Simulation summary

GaN, K_Ga, charge 0, spin 1, about Cs symmetry, nucleus: K with 5 N at 2.35 to 3.05 Å, part of the defect, 2.35 Å from the atom with the most spin; DD-PBE0 on HSE06 geometries (remark: the sign means little, as η is near 1); quadrupole coupling eQVzz/h of ³⁹K 4.48 MHz
quartz (SiO2) [P3_221], K_i, charge 0, spin 1/2, about C1 symmetry, nucleus: K with 7 O at 2.40 to 2.76 Å, part of the defect, 2.93 Å from the atom with the most spin; PBEsol on HSE06 geometries (remark: this charge is never the stable one); quadrupole coupling eQVzz/h of ³⁹K -4.94 MHz; net spin on the atom (in its Voronoi cell) 0.004 electrons